Within r2SCAN+rVV10, rhombohedral Ir2Sn3S3 (R-3) is found to have a net magnetic moment μ of 0.00 μ_B/atom.
hexagonal NbNaSe2 (P-6m2) was studied in r2SCAN+rVV10, where its net magnetic moment μ equals 0.00 μ_B/atom.
trigonal MoVRbCl6 (P3m1) was studied in r2SCAN+rVV10, where its net magnetic moment μ equals 0.00 μ_B/atom.
Within r2SCAN+rVV10, orthorhombic GaMnLiAs2 (Pmmn) is found to have a net magnetic moment μ of 0.00 μ_B/atom.
Within r2SCAN meta-GGA, orthorhombic ZnSrSb2 (Imm2) is found to have a net magnetic moment μ of 0.00 μ_B/atom.
Within r2SCAN meta-GGA, trigonal InAgP2Se6 (P-31c) is found to have a net magnetic moment μ of 0.00 μ_B/atom.
rhombohedral Bi2Po3 (R-3m) was studied in rev-vdW-DF2, where its net magnetic moment μ equals 0.00 μ_B/atom.
Within r2SCAN+U, orthorhombic NiDy2KO5 (Pnma) (remark: 4f moments left out; the magnetic order is undecided) is found to have a net magnetic moment μ of 0.11 μ_B/atom.